When Zn2Be3O5 (No. 160) is calculated with vdW-DF2, the hole conductivity effective mass (directional harmonic mean) is 1.459 m_e.

When palladium diantimonide (No. 58) (uniaxial [010] strain of +1.2%) is calculated with PET-OMAD-S (machine-learned potential), the E(ε) − E(0) is 1.064 meV/atom and the uniaxial tensile stress (negative in compression) is 1.249 GPa.

When SrCr2C2 (I4/mmm) (+0.5% biaxial strain in the (001) plane) is calculated with r²SCAN, the perpendicular strain ε⊥ along the (001) normal is -0.360 %.

When SrBaAsI (No. 160) is calculated with PET-OMat-S (machine-learned potential), the elastic stiffness constant C44 is 13.28 GPa, the Poisson's ratio (Voigt–Reuss–Hill average) is 0.251, the polycrystalline longitudinal elastic wave velocity vl is 3.081 km/s, the aggregate shear-wave velocity VS is 1.777 km/s and the θD from the mean sound velocity is 172.0 K.

We ran PET-OMat-S (machine-learned potential) on K2ZnCdSTe2 (Cm) and found that its formation enthalpy is -0.81 eV per atom.

We ran HSE06 on Al5Ir3 (No. 10) and found that its density of electronic states g(E) within roughly 0.2 eV on either side of the Fermi level is 0.199 states/eV per atom, its polycrystalline shear modulus in the Voigt-Reuss-Hill approximation is 55.84 GPa, its VRH Young's modulus is 147.7 GPa, its Poisson's ratio (Voigt–Reuss–Hill average) is 0.323, its polycrystalline longitudinal elastic wave velocity vl is 4.763 km/s and its aggregate shear-wave velocity VS is 2.438 km/s.

We ran vdW-DF2 on ordered Mg0.5Zn0.5InF3 (No. 225) and found that its formation enthalpy is -2.73 eV per atom.

We ran PBEsol on Pt5W (No. 10) and found that its theoretical band gap Eg is 0.00 eV.

When CuAuCa2P2 (No. 187) ((10-10)-plane biaxial strain: +1%) is calculated with PBEsol, the average volume per atom is 19.4 Å³ per atom.

We ran r²SCAN+SOC on VWC (No. 164) and found that its average volume per atom is 11.7 Å³ per atom.

We ran TASK on IrCuK2H6 (No. 164) and found that its electron effective mass is 0.79 m_e.

When SnCrO2 (No. 194) (+1.5% (11-20) biaxial strain, out-of-plane dimension fixed) is calculated with LDA, the magnetic moment per atom is 0.73 Bohr magnetons per atom.

When NbMo3 (P4/mmm) is calculated with TM, the average volume per atom is 16.1 Å³ per atom.

We ran PET-OMAD-S+D3(BJ) (machine-learned potential) on ordered SrTa0.5Nb0.5F7 (No. 6) ((001)-plane biaxial strain: +0.75%) and found that its average volume per atom is 12.9 Å³ per atom.

We ran HSE06 on ordered Ba1.5Sr0.5ZnBiSb (No. 6) and found that its lowest zone-center optical phonon frequency (negative if imaginary) is 33.32 1/cm.

When In2As2STe5 (R3m) is calculated with LDA (remark: doubtful: it includes the strain energy of another functional's geometry), the formation enthalpy is -0.16 eV per atom.

We ran evGW0@r²SCAN on PbAg2SrCl6 (No. 148) (at 1.5 GPa) and found that its theoretical band gap Eg is 5.30 eV.

When InS (Pnnm) (+0.5% biaxial strain in the (001) plane) is calculated with MACE-MPA-0 (machine-learned potential), the E(ε) − E(0) is 0.357 meV/atom and the average in-plane stress (tensile positive) is 0.456 GPa.

When ordered Mg0.5Cd0.5SnP2 (No. 82) is calculated with vdW-DF3-opt1, the theoretical band gap Eg is 0.78 eV.

We ran HSE06 on InAlSe2 (Cc) and found that its theoretical band gap Eg is 1.75 eV.

We ran PBEsol+SOC on Hg3CuTi4 (No. 139) and found that its density of electronic states g(E) within roughly 0.4 eV on either side of the Fermi level is 1.094 states/eV per atom, its highest spin moment of any atom is 0.517 μ_B and its largest orbital moment magnitude on any atom is 0.007 μ_B.

When GaCd2AgSe4 (No. 121) is calculated with BEEF-vdW, the electron effective mass is 0.05 m_e.

We ran MS-B86bl on TaFeTeSe2 (No. 6) (remark: not the ground state; doubtful: it includes the strain energy of another functional's geometry) and found that its E_mix (ref. FeTaTe3 and FeTaSe3, both P21/m) is 7.012 meV/atom.

We ran r²SCAN on rock-salt indium monoselenide (No. 225) (+3% strain along [001], no Poisson relaxation) and found that its density of electronic states g(E) within roughly 0.2 eV on either side of the Fermi level is 0.452 states/eV per atom, its ⟨vF⟩ is 8.763 10⁵ m/s, its E(ε) − E(0) is 3.781 meV/atom and its uniaxial tensile stress (negative in compression) is 1.507 GPa.